Compound; Space group; Functional; Resistivity times mean free path along worst axis [×10⁻¹⁶ Ω m²]
Ti2Ir2Au; P4/mbm; r2SCAN meta-GGA; 14.5
Ba2Zn7Ga; P-4m2; r2SCAN meta-GGA; 29.1